DFT results

low-cristobalite SiO2(101) (single-silanol coverage: 4.9 nm⁻²), band of the bend of OH bonded to Hf and Si (one mode per cell) at the reacting site after the step O-HfBr3* + H2S → O-HfBr2(SH)* + HBr (earlier: HfBr4 binds at O-H and loses Br as HBr), cell area 1.6 nm²; rev-vdW-DF2 (remark: such values missed their lab check in r2SCAN+rVV10; the product may have lower forms); ω_harm: 1078 1/cm